r2SCAN+rVV10 predicts that triclinic C15H17N3O4 (P-1, triclinic) has a mean Bader atomic volume of carbon of 9.2 Å³, a mean Bader atomic volume of hydrogen of 5.7 Å³, a mean Bader atomic volume of oxygen of 15.7 Å³ and a mean Bader atomic volume of nitrogen of 14.8 Å³.
r²SCAN gives orthorhombic Y2Ni4Ga3 (Cmce, orthorhombic) a mean Bader atomic volume of yttrium of 14.8 Å³, a mean Bader atomic volume of nickel of 15.6 Å³ and a mean Bader atomic volume of gallium of 15.8 Å³.